Calculated properties

r2SCAN gives an O vacancy with 2 F added, near the interface between amorphous HfO2 and the amorphous SiO2 beneath it (model 2) (1.0 Å from interface 1 on the amorphous HfO2 side) (remark: one site in one model; not checked against measurements) an E_bind (>0 if bound) with respect to 2 separate F_i at 6.0 Å inside a-HfO2, EF at the a-HfO2 conduction-band minimum of -0.14 eV.